Computed values

## IrO⁻ + O dissociation channel of electron attachment to an isolated IrO2 molecule
B2GP-PLYP-D3(BJ)//ωB97X-D3(BJ) results
remark: not checked against measurements
thermodynamic threshold (T = 0 K): 3.76 eV

## the gas-phase ion-pair formation e⁻ + SiH2F2 → SiH2F⁺ + F⁻ + e⁻
ωB97M-V//ωB97X-D3(BJ) results
remark: not checked against measurements
thermodynamic threshold (T = 0 K): 11.44 eV